At the HISS level, an O vacancy with added NH near the interface of amorphous Al2O3 on amorphous InGaZnO4 (0.6 Å into the amorphous Al2O3 from interface 1) (remark: one site in one model; the passivant doesn't stay bonded at the defect; its depth differs with its charge; the same calculation in HSE06 missed its lab check) shows a (+1/0) charge transition level above the VBM of amorphous InGaZnO4 of 1.72 eV.